We ran HSE06 ΔSCF on r²SCAN+rVV10 geometries on a Ru atom (in HO4Ru; bonded to 4 O) of reacted RuO4 (turned into HO4Ru (with H from the slab, on Ge)) on Ge(100)-(2×1), with one OH and one H on each dimer, and every OH on the same side of the row (coverage 0.78 per nm²) (remark: not checked against measurements; other products may be lower; less sure, as electrons probably drifted into a level that the hole pulls down; less sure for a transition metal in a compound) and found that its core-level Ru 3d5/2 binding-energy shift (relative to Ru bonded to 4 O in gaseous RuO4) is -8.50 eV.
We ran rev-vdW-DF2 on r²SCAN+rVV10 geometries on Y single atom + 2 V_Se2 (adjacent columns) in free-standing 1H-MoSe₂ monolayer (remark: not checked against measurements; a trap on the path costs more to leave; the highest hop lies on one face, not in the crossing; leaving the opening costs more) and found that its barrier to pass through the sheet from where it lands is 0.64 eV.
We ran LAK ΔSCF on r²SCAN geometries on an O atom (neighbours Ga at 1.87 Å (which has 4 O), Zn at 2.13 Å (5 O), Ga at 2.19 Å (5 O), In at 2.26 Å (6 O); 2.6 Å from the defect) at an O vacancy (charge +2; the missing O was bonded to 1 In and 2 Ga; nearest metals In at 2.2 Å, Ga at 2.4 Å, Ga at 2.8 Å, Ga at 2.9 Å and Zn at 3.0 Å) in amorphous In-Ga-Zn-O (In:Ga:Zn = 1:3:2) (remark: not checked against measurements; a learned potential made the glass; without the cell's charged background, about 0.2 eV higher per unit of positive charge) and found that its core-level O 1s binding-energy shift (relative to its element's mean in the defect-free film) is 0.18 eV.
We ran B3LYP-D4/C-PCM on the first intermediate in the aqueous cleavage of the Si-Ge bond of Si(OH)2-Ge on an edge of a ten-atom cage cut from silicon and capped with H, as on a (100) face, with Si elsewhere (a cluster model of SiGe) by HF2⁻ (3 further explicit waters, etchant at 1 mol/L, associative path; at this point: adduct) and found that its Si-Ge distance (bond to the leaving group) is 2.611 Å, its Si-F distance (new bond) is 1.735 Å and its angle between the new bond and the bond to the leaving group is 173 degrees.
When the band of the symmetric N-C stretch of CH2 bonded to C and N (mixed with the rock of CH3 bonded to C; C-C stretch of CH3 bonded to C; one mode per cell) at the reacting site after the step O-H* + Hf(NEt2)4 → O-Hf(NEt2)3* + HNEt2 on Q³ α-cristobalite SiO₂(101) surface (4.9 SiOH nm⁻²) (1.6 nm² cell) is calculated with GGA-PBEsol (remark: not checked against measurements; the product may have lower forms), the infrared intensity (per cell, field normal to the surface) is 0.3 km/mol.
We ran PBEsol on rescaled r²SCAN geometries on a substrate-free layer, 3.11 nm thick, parallel to the (111) plane of iridium in #225 (14 atomic layers, with 7.8 F atoms/nm² adsorbed in an ordered layer on the top face, 300 K, current along [10-1]) (remark: not checked against measurements) and found that its ballistic conductance per width (Fermi level shifted by -0.2 eV) is 58.8 G₀/nm, its ballistic conductance per width (Fermi level shifted by -0.1 eV) is 58.8 G₀/nm, its ballistic conductance per width (Fermi level shifted by +0.1 eV) is 59.5 G₀/nm and its ballistic conductance per width (Fermi level shifted by +0.2 eV) is 58.5 G₀/nm.
We ran HSE06 hybrid DFT on a beryllium atom occupying an aluminum lattice site neighboring a titanium atom occupying an aluminum lattice site in wurtzite aluminum nitride (charge -1, spin 1/2, about Cs symmetry, nucleus: N with 1 Be at 1.83 Å, 2 Al at 1.85 Å and 1 Ti at 1.91 Å, 1.91 Å from the atom with the most spin) and found that its net p spin on the atom (in its PAW sphere) is -0.018 electrons.
When the gas-phase protolysis SiBr4 + (CH3)2NNH2 → SiBr3NHN(CH3)2 + HBr is calculated with ωB97M-V//ωB97X-D3(BJ), the Eckart tunneling factor at the highest transition state (100 °C) is 1, the Eckart tunneling factor at the highest transition state (200 °C) is 1, the Eckart tunneling factor at the highest transition state (300 °C) is 1 and the Eckart tunneling factor at the highest transition state (400 °C) is 1.
We ran r²SCAN ΔSCF on HSE06 geometries on an N atom (bonded to 1 Al at 1.90 Å and 3 Ga at 1.95 to 2.00 Å; 3.1 Å from the defect's centre; 1.6 Å into the Al0.25Ga0.75N from the interface at the N face (000-1) of GaN) at an N vacancy (charge 0; spin moment 1 μB; 1.6 Å into the Al0.25Ga0.75N from the interface at the N face (000-1) of GaN) in a stack of coherently strained Al₀.₂₅Ga₀.₇₅N on GaN(0001) (remark: atoms' shifts narrowly missed their lab check; one small model of the interface; the alloy is an ordered stand-in; the mean of any spin-split line) and found that its core-level N 1s binding-energy shift (relative to the same atom without the defect) is -0.01 eV.
When a substitutional beryllium dopant neighboring a substitutional nitrogen dopant in cubic diamond (carbon) (charge +1, spin 1, about C3v symmetry, nucleus: N with 3 C at 1.51 Å and 1 Be at 1.59 Å, part of the defect, 2.75 Å from the atom with the most spin) is calculated with HSE06 hybrid DFT, the principal ¹⁴N hyperfine value (smallest in size) is -1.31 MHz, the principal ¹⁴N hyperfine value (middle in size) is -1.31 MHz, the principal ¹⁴N hyperfine value (largest in size) is -1.61 MHz and the core-polarization part of the isotropic ¹⁴N hyperfine coupling is -0.19 MHz.
When gaseous Mo(NtBu)2Br2 (name: dibromobis(tert-butylimido)molybdenum) is calculated with G0W0@ωB97X-D3(BJ)//ωB97X-D3(BJ) (remark: not checked against measurements), the binding energy of occupied level 13 (counted from the highest, with levels of like energy grouped) is 13.5 eV, the binding energy of occupied level 14 (counted from the highest, with levels of like energy grouped) is 14.3 eV, the binding energy of occupied level 15 (counted from the highest, with levels of like energy grouped) is 15.5 eV, the binding energy of occupied level 16 (counted from the highest, with levels of like energy grouped) is 15.7 eV, the binding energy of occupied level 17 (counted from the highest, with levels of like energy grouped) is 16.0 eV and the binding energy of occupied level 18 (counted from the highest, with levels of like energy grouped) is 18.1 eV.
We ran PBEsol ΔSCF on r²SCAN+rVV10 geometries on an F atom (in CHF2; bonded to C, and to Hf of the surface) of reacted CF2 (turned into CHF2 (with H from the slab, on Hf and O)) on amorphous HfO2 with 6.7 OH per nm² (coverage 0.84 per nm²) (remark: its lab check passed, but had no case like this; one small patch, and a learned potential made the glass; other products may be lower) and found that its core-level F 1s binding energy (from the vacuum level of the adsorbate-free surface, calibrated to one measured line) is 690.85 eV.
When F⁻-induced Si–N bond scission in SiF₃-NHSiH₃ (a cluster representing silicon nitride) in water (6 further explicit waters, etchant at 1 mol/L, associative path) is calculated with PBE0-D3(BJ)/SMD//B3LYP-D4 (remark: this method missed its lab check; the change with temperature is unreliable; another path, with a much lower barrier, may be taken instead; ωB97M-V's Si-N barriers are far below those from measured etch rates), the log10 of the Eyring rate per bond in s⁻¹ (80 °C, 1 mol/L of etchant) is 7.7.
We ran transition-state theory on r²SCAN+rVV10 on the reaction Ge-O + CH3OH → Ge-OCH3 + H-O of one molecule with one Ge-O bond in a-GeO₂ (at one 1.77 Å bond picked for a low product, with the attacked Ge bonded to 4 O, and the leaving O to 2 Ge at an angle of 111° to the bond) (remark: not checked against measurements; a learned potential made the glass; other bonds change too; the attacked bond doesn't fully break; no tunnelling or back reaction) and found that its log10 of the prefactor in s⁻¹ (including the zero-point term, 900 °C) is 13.3.
When the reaction CH3CH2I* → CH3CHI* + H* on Ru(0001) precovered with 2.9 tmm per nm² (1.02 nm² cell, tmm: trimethylenemethane) is calculated with optB88-vdW//rev-vdW-DF2 (remark: the same calculation in rev-vdW-DF2 missed its lab check on clean surfaces' barriers; it binds differently on the clean surface; the clean surface's value is doubtful; further bonds break past the saddle), the energy of the transition state less that on the clean surface, both relative to the gas is 2.40 eV.
We ran DD-r²SCAN on an arsenic atom occupying a nitrogen lattice site neighboring interstitial nitrogen in wurtzite gallium nitride (net spin 1 μB at charge +2 and 0 μB at charge +1) (remark: it has rearranged away from the named sites; one charge is never the lowest (negative U); the pair isn't bound at some charges) and found that its transition level above valence band (+2/+1) is 1.36 eV and its transition level below conduction band (+2/+1) is 2.33 eV.